When a neutral Ru-site vacancy in tetragonal YbRu2Si2 in I4/mmm (25-atom cell, from the pure elements) is calculated with PBEsol, the ΔEf is 2.27 eV.
We ran PBEsol on a neutral La-site vacancy (site 1 of 2) in tetragonal CaLa3In12 in P4/mmm (32-atom cell, from the pure elements) and found that its ΔEf is 3.00 eV.
When neutral N in an interstitial position in hexagonal Be2Hf in P6/mmm (36-atom cell, Hf-rich) is calculated with HSE06 (remark: doubtful: it includes the strain energy of another functional's geometry), the ΔEf is -2.12 eV.
We ran MACE-MPA-0 (machine-learned potential) on neutral antisite In on the Hf sublattice (site 4 of 5) in tetragonal MgHf12In3 in P4/mmm (32-atom cell, from the pure elements) and found that its ΔEf is -0.13 eV.
We ran PBEsol on a neutral Zn-site vacancy (5-fold site) in tetragonal Sr2PtZn3Ge4 in P-4m2 (30-atom cell, from the pure elements) (remark: doubtful) and found that its ΔEf is 0.79 eV.
When a neutral C-site vacancy (site 1 of 2) in monoclinic GeSi11C2 in Cm (28-atom cell, from the pure elements) is calculated with MS-PBEl (remark: doubtful: it includes the strain energy of another functional's geometry), the ΔEf is 1.11 eV.
We ran HSE06 on neutral antisite Ga on the In sublattice in triclinic InGaTe3 in P1 (30-atom cell, from the pure elements) (remark: doubtful: it includes the strain energy of another functional's geometry) and found that its ΔEf is 0.06 eV.
When a neutral C interstitial in MnFe2Co2Ni7 in P-4m2 (48-atom cell, from the pure elements) is calculated with r2SCAN, the ΔEf is 0.38 eV.
When a neutral Sb-site vacancy (site 3 of 3) in triclinic CdSb6S8I4 in P-1 (38-atom cell, from the pure elements) is calculated with r2SCAN (remark: doubtful: it includes the strain energy of another functional's geometry), the ΔEf is 3.35 eV.
We ran GAM on a neutral Cu-on-Nb antisite (14-fold site) in Nb3Ru4Cu in I4/mmm (32-atom cell, from the pure elements) (remark: doubtful: it includes the strain energy of another functional's geometry) and found that its ΔEf is 1.31 eV.
We ran LDA on a neutral Zr-site vacancy (next to 4 Cu and 3 P) in orthorhombic Zr2CuP in Amm2 (28-atom cell, from the pure elements) (remark: doubtful: it includes the strain energy of another functional's geometry) and found that its ΔEf is 4.07 eV.
We ran r²SCAN+D3(BJ)-ATM on a neutral F-site vacancy (site 1 of 3) in a sheet of MgSb2F8 (33-atom cell, from the pure elements) and found that its ΔEf is 4.98 eV.
When a neutral As-site vacancy in hexagonal Ca6NiAs2 in P-62m (27-atom cell, from the pure elements) is calculated with LDA (remark: doubtful: it includes the strain energy of another functional's geometry), the ΔEf is 3.30 eV.
When a neutral Ga-site vacancy in tetragonal RuGa in P4/mmm (under -1.5% of biaxial strain in the (001) plane, 32-atom cell, Ga-rich) is calculated with LAK (remark: doubtful: it includes the strain energy of another functional's geometry), the ΔEf is 2.67 eV.
When a neutral Al-site vacancy in monoclinic NiGa2Al in P21/m (24-atom cell, from the pure elements) is calculated with r2SCAN (remark: doubtful: it includes the strain energy of another functional's geometry), the ΔEf is 0.86 eV.
We ran r2SCAN on a neutral Ti-site vacancy in tetragonal TiAl2 in I4/mmm (27-atom cell, Ti-rich) and found that its ΔEf is 2.03 eV.
When the neutral N self-interstitial in trigonal ScHf3N2 in P-3m1 (36-atom cell, from the pure elements) is calculated with r2SCAN, the ΔEf is -3.95 eV.
We ran HSE06 on neutral C in an interstitial position in orthorhombic Ti3MoSi4 in Pmmm (32-atom cell, from the pure elements) (remark: doubtful: it includes the strain energy of another functional's geometry) and found that its ΔEf is 0.77 eV.
When a neutral Rh-site vacancy in hexagonal V2RhC in P63/mmc (32-atom cell, from the pure elements) is calculated with r2SCAN, the ΔEf is 2.87 eV.
We ran PET-OMAD-S (machine-learned potential) on a neutral Al-site vacancy (site 1 of 2) in orthorhombic Nb12MoAl3 in Pmmm (32-atom cell, from the pure elements) and found that its ΔEf is 3.35 eV.
We ran PET-MAD-S 1.6 (machine-learned potential) on a neutral In vacancy in Sr2In in I4/mmm (27-atom cell, In-rich) and found that its ΔEf is 1.41 eV.
We ran HSE06 on a neutral Al-site vacancy (site 2 of 3) in monoclinic Ga2Al3BAs6 in Pm (24-atom cell, from the pure elements) (remark: doubtful: it includes the strain energy of another functional's geometry) and found that its ΔEf is 4.20 eV.
We ran LDA on a neutral N-site vacancy in tetragonal Al3BN2P2 in P-4m2 (64-atom cell, from the pure elements) (remark: doubtful: it includes the strain energy of another functional's geometry) and found that its ΔEf is 5.52 eV.
When a neutral In-site vacancy (site 2 of 2) in orthorhombic Zn3In2Ge3N8 in Cmm2 (32-atom cell, from the pure elements) is calculated with BEEF-vdW (remark: doubtful: it includes the strain energy of another functional's geometry), the ΔEf is 2.89 eV.